Calculated properties

Compound & Symmetry & Case & Theory & Remark & Result \\
\hline
alpha-Al$_2$O$_3$ & R$\bar{3}$c & vacancy–Y defect pair (VAl–YAl), charge -3, atom: Y with 7 O at 1.98 to 2.84 Å, part of the defect & PBEsol ΔSCF on r²SCAN geometries & such values missed their lab check, which had only other elements & Y 3d core-level binding energy shift relative to substitutional Y on the Al site in charge state 0 -1.22 eV \\
hafnon (HfSiO$_4$) & - & Y–Ti defect pair (YHf–TiHf), charge -1, atom: Y with 8 O at 2.22 to 2.41 Å, part of the defect & HSE06 ΔSCF on r²SCAN geometries & such values missed their lab check, which had only other elements & Y 3d core-level binding energy shift relative to substitutional Y on the Hf site in charge state -1 0.05 eV \\
A-La$_2$O$_3$ & - & Y–Ge defect pair (YLa–GeLa), charge -3, atom: Y with 7 O at 2.16 to 3.07 Å, part of the defect & PBEsol ΔSCF on r²SCAN geometries & such values missed their lab check, which had only other elements & Y 3d core-level binding energy shift relative to substitutional Y on the La site in charge state 0 -0.73 eV \\